MoMn4Zn [F-43m] / DFT-r2SCAN / unscreened Drude plasma frequency ħω_p 2.63 eV / lowest plasmon excitation energy 16.53 eV / −ε1/ε2 at 633 nm 0.05 / opaque-surface solar absorptance α_sol 36 % / daylight transmittance of a 10 nm film 13 % / avg. Im ε_inter for λ from 800 to 2500 nm 53